First-principles data

We ran PBEsol ΔSCF on HSE06 geometries on a Ga atom (bonded to 3 O at 1.88 to 2.10 Å and 1 Zn at 2.46 Å; 1.4 Å from the defect's centre; 2.7 Å into the amorphous InGaZnO4 from the interface) at an O vacancy (charge 0; 3.9 Å into the amorphous InGaZnO4 from the interface) in a stack of amorphous Al2O3 on amorphous InGaZnO4 (remark: atoms' shifts narrowly missed their lab check; one small model of the interface; includes a wider rearrangement of the stack) and found that its core-level Ga 2p binding-energy shift (relative to the mean line inside the amorphous InGaZnO4 without the defect) is -0.91 eV, its initial-state part of the Ga 2p shift (relative to the mean line inside the amorphous InGaZnO4 without the defect) is -0.12 eV and its final-state (screening) part of the Ga 2p shift (relative to the mean line inside the amorphous InGaZnO4 without the defect) is -0.79 eV.
We ran LAK ΔSCF on r2SCAN geometries on a Ga atom (with a share of the trapped electrons; neighbours O at 1.87, 1.91 and 1.94 Å; nearest metal Zn at 2.46 Å; 1.51 Å from the defect) at an O vacancy with one H 2.1 Å away (charge -1; as H on metal; the missing O was bonded to 1 Ga and 3 Zn; the metals nearest to the vacant site are Ga at 1.5 Å, Zn at 1.7 Å, Zn at 1.8 Å, Zn at 2.0 Å and Zn at 3.3 Å) in amorphous In-Ga-Zn oxide (In:Ga:Zn = 1:1:2) (remark: not checked against measurements; a learned potential made the glass; it may ionize in a larger cell; metals trap two of the electrons, and in HSE06 such forms are almost never as stable as charge +1; without the cell's charged background, about 0.2 eV higher per unit of positive charge) and found that its core-level Ga 2p binding-energy shift (relative to its element's mean in the defect-free film) is -0.66 eV.
We ran PBEsol ΔSCF on HSE06 geometries on a Ga atom (bonded to 2 N at 1.89 to 1.95 Å and 2 O at 1.96 to 2.00 Å; 2.0 Å from the defect's centre; 0.8 Å into the GaN from the interface at the Ga face (0001) of GaN) at an N vacancy (charge +1; 1.3 Å into the GaN from the interface at the Ga face (0001) of GaN) in a stack of SiO₂/GaN structure with polar interfaces (remark: atoms' shifts narrowly missed their lab check; one small model of the interface; atoms move off their sites) and found that its core-level Ga 2p binding-energy shift (relative to the mean line inside the GaN without the defect) is 1.32 eV, its initial-state part of the Ga 2p shift (relative to the mean line inside the GaN without the defect) is 1.01 eV and its final-state (screening) part of the Ga 2p shift (relative to the mean line inside the GaN without the defect) is 0.31 eV.
When a carbon–tin defect pair (C_O–Sn_Ga) in beta-Ga₂O₃ (charge -1, on the O site with 4 Ga at 1.87 to 2.07 Å and the Ga site with 6 O at 1.94 to 2.07 Å, atom: Ga with 1 C at 1.93 Å and 5 O at 1.93 to 2.43 Å, 1.9 Å from the defect) is calculated with PBEsol ΔSCF on r2SCAN geometries (remark: such values missed their lab check, which had only other elements), the core-level Ga 2p binding-energy shift (relative to the same site in the perfect crystal) is -0.98 eV and the core-level Ga 2p binding-energy shift (relative to the mean over Ga's sites in the perfect crystal) is -1.04 eV.
We ran r2SCAN ΔSCF on a Ga atom (with a share of the trapped electrons; neighbours O at 1.90, 1.91 and 1.93 Å; nearest metal Zn at 2.60 Å; 5.35 Å from the defect) at interstitial H (charge -1; as a hydroxyl; nearest metals Zn at 2.5 Å, Zn at 2.6 Å, Ga at 2.7 Å, Zn at 2.7 Å and Ga at 2.7 Å) in amorphous Ga-Zn oxide (Ga:Zn = 1:2) (remark: not checked against measurements; a learned potential made the glass; metals trap two of the electrons, and in HSE06 such forms are almost never as stable as charge +1; includes a lasting rearrangement of the glass; without the cell's charged background, about 0.2 eV higher per unit of positive charge) and found that its core-level Ga 2p binding-energy shift (relative to its element's mean in the defect-free film) is -0.51 eV.
We ran LAK ΔSCF on r2SCAN geometries on a Ga atom (with a share of the trapped electrons; neighbours O at 1.87, 1.94 and 1.95 Å; nearest metal Zn at 2.33 Å; 5.92 Å from the defect) at interstitial H (charge -1; as a hydroxyl; nearest metals Zn at 2.3 Å, Ga at 2.4 Å, Zn at 2.9 Å, Ga at 2.9 Å and Ga at 3.1 Å) in Ga-Zn-O in the amorphous phase (Ga:Zn at. ratio 2:1) (remark: not checked against measurements; a learned potential made the glass; metals trap two of the electrons; includes a lasting rearrangement of the glass; without the cell's charged background, about 0.2 eV higher per unit of positive charge) and found that its core-level Ga 2p binding-energy shift (relative to its element's mean in the defect-free film) is -1.01 eV.
When a Ga atom (neighbours O at 1.88, 1.88, 1.92 and 2.03 Å; H at 1.69 Å; nearest metal Ga at 3.01 Å; 1.69 Å from the defect) at an O vacancy holding one H (charge -1; as H on metal; the missing O was bonded to 1 In, 1 Ga and 1 Zn; nearest metals Ga at 1.7 Å, Zn at 1.7 Å, In at 2.4 Å, Ga at 2.6 Å and In at 2.9 Å) in amorphous InGaZnO4 is calculated with HSE06 ΔSCF on r2SCAN geometries (remark: not checked against measurements; a learned potential made the glass; it may ionize in a larger cell; metals trap two of the electrons, and in HSE06 such forms are almost never as stable as charge +1; without the cell's charged background, about 0.2 eV higher per unit of positive charge), the core-level Ga 2p binding-energy shift (relative to its element's mean in the defect-free film) is -0.39 eV.
When a Ga atom (neighbours O at 1.92, 1.93, 1.98 and 2.06 Å; H at 1.66 Å; nearest metal Zn at 2.88 Å; 1.66 Å from the defect) at an O vacancy holding one H (charge +1; as H on metal; the missing O was bonded to 1 In, 1 Ga and 1 Zn; nearest metals Zn at 2.0 Å, Ga at 2.0 Å, In at 2.9 Å, Ga at 3.1 Å and Ga at 3.2 Å) in amorphous In-Ga-Zn oxide (In:Ga:Zn = 1:2:1) is calculated with r2SCAN ΔSCF (remark: not checked against measurements; a learned potential made the glass; without the cell's charged background, about 0.2 eV higher per unit of positive charge), the core-level Ga 2p binding-energy shift (relative to its element's mean in the defect-free film) is 0.38 eV.
When a gallium–tellurium defect pair (Ga_Sb–Te_Sb) in GaSb (charge -1, atom: Ga with 4 Ga at 2.42 to 2.43 Å, part of the defect) is calculated with PBEsol ΔSCF on r2SCAN geometries (remark: such values missed their lab check, which had only other elements; one k-point can split like atoms by about 0.3 eV; less sure, as charge may have moved towards the hole), the core-level Ga 2p binding-energy shift (relative to the perfect crystal) is -1.26 eV.
When a Ga atom (with a share of the trapped electrons; neighbours O at 1.87, 1.88 and 1.90 Å; nearest metal Ga at 2.46 Å; 1.63 Å from the defect) at an O vacancy (charge 0; the missing O was bonded to 3 Ga; nearest metals Ga at 1.5 Å, Ga at 1.6 Å, Ga at 2.1 Å, Ga at 3.6 Å and Ga at 3.7 Å) in Ga-Zn-O in the amorphous phase (Ga:Zn at. ratio 5:1) is calculated with r2SCAN ΔSCF (remark: not checked against measurements; a learned potential made the glass), the core-level Ga 2p binding-energy shift (relative to its element's mean in the defect-free film) is -0.33 eV.
When a Ga atom (neighbours O at 1.82, 1.88 and 1.94 Å; H at 1.51 Å; nearest metal Zn at 2.76 Å; 1.51 Å from the defect) at an O vacancy holding two H (charge 0; as two H on metals; the missing O was bonded to 1 In and 2 Ga; nearest metals Ga at 2.1 Å, In at 2.1 Å, Ga at 2.4 Å, Ga at 3.2 Å and In at 3.7 Å) in amorphous mixed oxide of indium, gallium and zinc in the atomic proportions 3:2:1 is calculated with HSE06 ΔSCF on r2SCAN geometries (remark: not checked against measurements; a learned potential made the glass), the core-level Ga 2p binding-energy shift (relative to its element's mean in the defect-free film) is -0.04 eV.
We ran r2SCAN ΔSCF on a Ga atom (neighbours O at 1.81, 1.89 and 1.92 Å; H at 1.54 Å; nearest metal Ga at 2.93 Å; 1.54 Å from the defect) at an O vacancy with two H 3.5 and 4.1 Å away (charge 0; as two H on metals; the missing O was bonded to 1 In and 2 Ga; the metals nearest to the vacant site are Ga at 2.0 Å, In at 2.0 Å, Ga at 2.3 Å, In at 3.0 Å and In at 3.5 Å) in In-Ga-O in the amorphous phase (In:Ga at. ratio 1:2) (remark: not checked against measurements; a learned potential made the glass) and found that its core-level Ga 2p binding-energy shift (relative to its element's mean in the defect-free film) is -0.18 eV.
We ran HSE06 ΔSCF on r2SCAN geometries on a Ga atom (neighbours O at 1.82, 1.86, 1.87 and 1.93 Å; nearest metal Ga at 2.88 Å; 2.46 Å from the defect) at interstitial H (charge +1; as a hydroxyl; nearest metals Ga at 2.5 Å, In at 2.6 Å, Ga at 2.6 Å, Ga at 2.7 Å and In at 2.8 Å) in In-Ga-O in the amorphous phase (In:Ga at. ratio 1:5) (remark: not checked against measurements; a learned potential made the glass; without the cell's charged background, about 0.2 eV higher per unit of positive charge) and found that its core-level Ga 2p binding-energy shift (relative to its element's mean in the defect-free film) is 0.89 eV.
When a Ga atom (neighbours O at 1.84, 1.86 and 1.87 Å; H at 1.62 Å; nearest metal Zn at 3.04 Å; 1.62 Å from the defect) at an O vacancy holding one H (charge -1; as H on metal; the missing O was bonded to 2 Ga and 1 Zn; nearest metals Ga at 1.6 Å, Zn at 2.0 Å, Ga at 2.9 Å, Zn at 3.0 Å and Zn at 3.3 Å) in Ga-Zn-O in the amorphous phase (Ga:Zn at. ratio 1:5) is calculated with r2SCAN ΔSCF (remark: not checked against measurements; a learned potential made the glass; metals trap two of the electrons, and in HSE06 such forms are almost never as stable as charge +1; without the cell's charged background, about 0.2 eV higher per unit of positive charge), the core-level Ga 2p binding-energy shift (relative to its element's mean in the defect-free film) is 0.48 eV.
When a Ga atom (neighbours O at 1.80, 1.82, 1.85 and 1.93 Å; nearest metal In at 3.00 Å; 3.06 Å from the defect) at interstitial H (charge +1; as a hydroxyl; nearest metals In at 2.5 Å, Ga at 2.5 Å, Ga at 2.7 Å, Ga at 3.1 Å and Ga at 3.1 Å) in In-Ga-O in the amorphous phase (In:Ga at. ratio 1:1) is calculated with HSE06 ΔSCF on r2SCAN geometries (remark: not checked against measurements; a learned potential made the glass; includes a lasting rearrangement of the glass; without the cell's charged background, about 0.2 eV higher per unit of positive charge), the core-level Ga 2p binding-energy shift (relative to its element's mean in the defect-free film) is 0.65 eV.
When a Ga atom (bonded to 4 N at 1.85 to 1.98 Å; 3.1 Å from the defect's centre; 4.2 Å into the GaN from the interface at the N face (000-1) of GaN) at a Ga vacancy (charge -2; spin moment 1 μB; 4.2 Å into the GaN from the interface at the N face (000-1) of GaN) in a stack of Al2O3 on GaN(0001) is calculated with r2SCAN ΔSCF on HSE06 geometries (remark: atoms' shifts narrowly missed their lab check; one small model of the interface; the glass has partly ordered; the mean of any spin-split line), the core-level Ga 2p binding-energy shift (relative to the same atom without the defect) is -1.09 eV.
We ran LAK ΔSCF on r2SCAN geometries on the nearest metal to an H on metal at an O vacancy holding one H (charge +1) in amorphous mixed oxide of indium, gallium and zinc in the atomic proportions 1:1:4 (remark: not checked against measurements; a learned potential made the glass; without the cell's charged background, about 0.2 eV higher per unit of positive charge; some sites include a lasting rearrangement of the glass) and found that its core-level Ga 2p binding-energy shift (relative to its element's mean in the defect-free film, mean over 8 sites where that is Ga) is 0.36 eV, its core-level Ga 2p binding-energy shift (relative to its element's mean in the defect-free film, lowest of 8 sites where that is Ga) is 0.05 eV, its core-level Ga 2p binding-energy shift (relative to its element's mean in the defect-free film, highest of 8 sites where that is Ga) is 0.63 eV, its core-level Zn 2p binding-energy shift (relative to its element's mean in the defect-free film, mean over 9 sites where that is Zn) is 0.44 eV, its core-level Zn 2p binding-energy shift (relative to its element's mean in the defect-free film, lowest of 9 sites where that is Zn) is 0.09 eV and its core-level Zn 2p binding-energy shift (relative to its element's mean in the defect-free film, highest of 9 sites where that is Zn) is 0.95 eV.
We ran r2SCAN ΔSCF on a gallium–magnesium defect pair (Ga_Al–Mg_Al) in alpha-Al₂O₃ (R-3c) (charge -1, atom: Ga with 6 O at 1.87 to 2.10 Å, part of the defect) (remark: such values missed their lab check, which had only other elements) and found that its core-level Ga 2p binding-energy shift (relative to Ga on Al's site at charge 0) is -0.50 eV, its initial-state part of the Ga 2p shift (relative to Ga on Al's site at charge 0) is -0.51 eV and its final-state (screening) part of the Ga 2p shift (relative to Ga on Al's site at charge 0) is 0.01 eV.
We ran r2SCAN ΔSCF on a Ga atom (neighbours O at 1.86, 1.88 and 1.94 Å; H at 1.55 Å; nearest metal In at 3.01 Å; 1.55 Å from the defect) at an O vacancy holding one H (charge -1; as H on metal; the missing O was bonded to 1 In and 2 Ga; nearest metals Ga at 1.6 Å, In at 1.7 Å, Ga at 2.1 Å, In at 3.5 Å and In at 3.6 Å) in amorphous mixed oxide of indium, gallium and zinc in the atomic proportions 4:1:1 (remark: not checked against measurements; a learned potential made the glass; it may ionize in a larger cell; metals trap two of the electrons, and in HSE06 such forms are almost never as stable as charge +1; without the cell's charged background, about 0.2 eV higher per unit of positive charge) and found that its core-level Ga 2p binding-energy shift (relative to its element's mean in the defect-free film) is -0.06 eV.
We ran LAK ΔSCF on r2SCAN geometries on a Ga atom (neighbours O at 1.83, 1.91, 1.92 and 1.99 Å; H at 1.76 Å; nearest metal Ga at 2.93 Å; 1.76 Å from the defect) at an O vacancy holding one H (charge -1; as H on metal; the missing O was bonded to 1 In, 2 Ga and 1 Zn; nearest metals Zn at 1.6 Å, Ga at 2.0 Å, Ga at 2.1 Å, In at 2.5 Å and Ga at 2.9 Å) in amorphous mixed oxide of indium, gallium and zinc in the atomic proportions 2:3:1 (remark: not checked against measurements; a learned potential made the glass; it may ionize in a larger cell; metals trap two of the electrons, and in HSE06 such forms are almost never as stable as charge +1; without the cell's charged background, about 0.2 eV higher per unit of positive charge) and found that its core-level Ga 2p binding-energy shift (relative to its element's mean in the defect-free film) is -0.38 eV.
When a Ga atom (neighbours O at 1.85, 1.88, 1.92 and 2.19 Å; H at 1.61 Å; nearest metal Ga at 2.86 Å; 1.61 Å from the defect) at an O vacancy holding two H (charge 0; as two H on metals; the missing O was bonded to 2 Ga and 1 Zn; nearest metals Ga at 1.8 Å, Ga at 1.9 Å, Zn at 2.4 Å, Zn at 2.6 Å and Ga at 3.4 Å) in amorphous Ga-Zn oxide (Ga:Zn = 1:1) is calculated with HSE06 ΔSCF on r2SCAN geometries (remark: not checked against measurements; a learned potential made the glass; includes a lasting rearrangement of the glass), the core-level Ga 2p binding-energy shift (relative to its element's mean in the defect-free film) is 0.02 eV.
We ran PBEsol ΔSCF on r2SCAN geometries on Ga on Si's site next to a vacancy of C in 4H-SiC (P63mc) (4H polytype, charge -1, on the C site with 4 Si at 1.89 Å and the Si site with 4 C at 1.89 to 1.90 Å, atom: Ga with 3 C at 1.99 to 2.08 Å, part of the defect) (remark: such values missed their lab check, which had only other elements) and found that its core-level Ga 2p binding-energy shift (relative to Ga on Si's site at charge -1) is 0.19 eV.
When a Ga atom (neighbours O at 1.81, 1.83, 1.83 and 1.86 Å; nearest metal Zn at 2.75 Å) in amorphous mixed oxide of indium, gallium and zinc in the atomic proportions 2:1:1 (defect-free, quenched sample 8) is calculated with LAK ΔSCF on r2SCAN geometries (remark: not checked against measurements; a learned potential made the glass), the core-level Ga 2p binding-energy shift (relative to its element's mean in the defect-free film) is -0.48 eV.